First-principles data

According to PBEsol on HSE06 geometries, a W substitutional in cubic diamond (C) (charge -1, spin 1/2, about D2d symmetry, nucleus: W with 12 C at 1.86 to 2.60 Å, part of the defect and with the most spin) (remark: transition-metal guests' couplings missed their lab check; much of the isotropic part may be the PAW potential's error; the PAW potential made test molecules' isotropic parts too large; the orbital term is left out, and may be large; the isotropic part lacks core polarization) has an isotropic component of the ¹⁸³W hyperfine interaction of -47.5 MHz.

According to DD-PBE0 on HSE06 geometries, Ga on Hf's site next to W on Hf's site in HfZrO4 in Pc (polar orthorhombic phase, Hf and Zr in alternate (001) planes, charge -1, spin 1, about C1 symmetry, nucleus: W with 7 O at 1.99 to 2.30 Å, part of the defect and with the most spin) (remark: transition-metal guests' couplings missed their lab check; much of the isotropic part may be the PAW potential's error; the PAW potential made test molecules' isotropic parts too large; the orbital term is left out, and may be large; the isotropic part lacks core polarization) has an isotropic component of the ¹⁸³W hyperfine interaction of -198 MHz.

According to DD-PBE0 on HSE06 geometries, Y incorporated on the Hf sublattice adjacent to W incorporated on the Hf sublattice in m-HfO$_{2}$ (charge -1, spin 1, about C1 symmetry, nucleus: W with 7 O at 1.99 to 2.19 Å, part of the defect and with the most spin) (remark: transition-metal guests' couplings missed their lab check; much of the isotropic part may be the PAW potential's error; the PAW potential made test molecules' isotropic parts too large; the orbital term is left out, and may be large; the isotropic part lacks core polarization) has an isotropic component of the ¹⁸³W hyperfine interaction of -196 MHz.

At the PBEsol on HSE06 geometries level, W incorporated on the Zr sublattice in monoclinic O$_{2}$Zr (charge -1, spin 3/2, about C1 symmetry, nucleus: W with 6 O at 2.03 to 2.23 Å, part of the defect and with the most spin) (remark: transition-metal guests' couplings missed their lab check; much of the isotropic part may be the PAW potential's error; the PAW potential made test molecules' isotropic parts too large; the orbital term is left out, and may be large; the isotropic part lacks core polarization) shows an isotropic component of the ¹⁸³W hyperfine interaction of -87.0 MHz.

According to PBEsol on HSE06 geometries, W on Sn's site in rutile SnO2 in P42/mnm (charge +1, spin 1/2, about D2h symmetry, nucleus: W with 6 O at 1.95 to 1.99 Å, part of the defect and with the most spin) (remark: transition-metal guests' couplings missed their lab check; sensitive to the k-mesh; much of the isotropic part may be the PAW potential's error; the PAW potential made test molecules' isotropic parts too large; the orbital term is left out, and may be large; the isotropic part lacks core polarization) has an isotropic component of the ¹⁸³W hyperfine interaction of -29.9 MHz.